DFT results

Crystal  Symmetry  Theory  Remark  Result
tetragonal WFe2Zn  P4/mmm  PET-OMat-S (machine-learned potential)  doubtful: it relaxed to a cell whose proportions differ from the given one's by over 8%  lowest optical phonon at the zone centre (negative if imaginary) 94.56 cm⁻¹
Bi6In2N  Fm-3m  v2-sregTM  doubtful  density of states within about 0.2 eV of the Fermi level 0.589 states/eV per atom
tetragonal ScSF  P4/nmm  r²SCAN  -  calculated band gap 1.10 eV
tetragonal Nb5Se2  I4/mmm  LDA (VWN)  -  calculated band gap 0.00 eV